Computed values

Crystal, Symmetry, Case, Functional, Remark, Result
monoclinic PtSe₃Ta₂Te₃, Cm, -, HSE06 hybrid DFT, doubtful: it includes the strain energy of another functional's geometry, excess enthalpy over a mechanical mixture of C2/m PtTa₂Se₆ and C2/m PtTa₂Te₆ 6.134 meV atom⁻¹
HfZrVS6, R3, "sheet, 2 layers", HSE06+D3(BJ), -, IP 6.72 eV
tetragonal Au₈V, I4/mmm, "(001) surface plane, film thickness 4.0 Å", DFT (PBEsol), not the ground state, surface energy per unit area 1.34 J/m2
rhombohedral AsSc₂Se, R3̄m, -, DFT (PBEsol), -, min. optical phonon freq. at Γ (imag. as negative) 161.7 cm-1
NaCl-type NpS, -, "neutral sulfur self-interstitial, supercell size: 32 atoms, chemical potential limit: S-rich", PBEsol+D3(BJ)-ATM, doubtful: it includes the strain energy of another functional's geometry, defect formation energy 1.60 eV
monoclinic Sb₂Sr, P2₁/m, "(110) surface plane, film thickness 12.7 Å", optB88-vdW, doubtful: it includes the strain energy of another functional's geometry, surface energy per unit area 0.62 J/m2
Al6PAs5, C2, "(100) surface, 12.0 Å film", HSE06 hybrid DFT, -, calculated VBM–CBM gap 1.70 eV
monoclinic Cd₂Hg₈SSe₃Te₆, Pm, -, Stillinger-Weber (force field), -, bulk modulus K 47 GPa
orthorhombic AsBaF, Cmcm, "(110) surface plane, film thickness 8.5 Å", HSE06 hybrid DFT, doubtful, work function 2.05 eV
tetragonal FH₂K₂Rb, I4/mmm, "(110) surface plane, film thickness 5.6 Å", HSE06 hybrid DFT, -, IP 4.25 eV
orthorhombic Cd₂HgMnTe₄, Pmm2, "bismuth substituting for manganese, 1/4 substitution", r2SCAN+rVV10, -, substitution energy 2.31 eV
KIrSe2, R-3m, -, DFT-LDA, doubtful, average electron effective mass 0.29 mₑ
monoclinic Cl₄GaOTa, C2, "two-dimensional crystal, 1-layer", r2SCAN meta-GGA, -, CBM depth below vacuum 5.00 eV
monoclinic Ge₂Mo₂Si₈W₃, C2/m, "(110) surface plane, film thickness 7.8 Å", DFT-LDA, -, work function 4.56 eV
Si2CN4, Aea2, -, vdW-DF-cx, -, calculated largest energy gap near the Fermi level 4.324 eV; calculated energy separation between the highest filled and lowest empty states 4.324 eV
LaRhSn2, Cmcm, "(100) surface, 4.5 Å film", r2SCAN meta-GGA, -, work function 3.43 eV